DFT results

With r²SCAN, we obtain for ScGa3Al2As6 (space group P3m1) an electron effective mass of 0.59 m_e.
Calculations on BaPbZr2O6 (space group P4/mmm) with GGA-PBEsol yield an electron effective mass of 0.91 m_e.